Calculated properties

We ran r2SCAN-L on Ca$_{3}$ZnO (No. 221) and found that its average volume per atom is 22.0 A^3/atom.
When NbSi (No. 198) is calculated with HSE06, the average volume per atom is 15.8 A^3/atom.
When Li$_{3}$Ti$_{3}$Ir$_{3}$SnSi$_{2}$ (No. 44) ((100) biaxial strain, ε = +2.25%) is calculated with r2SCAN, the average volume per atom is 14.4 A^3/atom.
We ran PBEsol on Li2HfBr2I4 (C2/m) and found that its average volume per atom is 35.5 A^3/atom.
When SrRhGe$_{3}$ (No. 107) (at a pressure of 5 GPa) is calculated with vdW-DF2, the average volume per atom is 21.3 A^3/atom.
We ran r2SCAN on Ca$_{6}$S$_{5}$Se (No. 12) (under uniaxial strain of -2% in the [100] direction) and found that its average volume per atom is 23.3 A^3/atom.
We ran HSE06 on Ba2CrTaO6 (Fm-3m) (remark: not the ground state) and found that its average volume per atom is 13.0 A^3/atom.
We ran PET-OMat-S (machine-learned potential) on Mo2CuAl (P4/mmm) and found that its average volume per atom is 14.6 A^3/atom.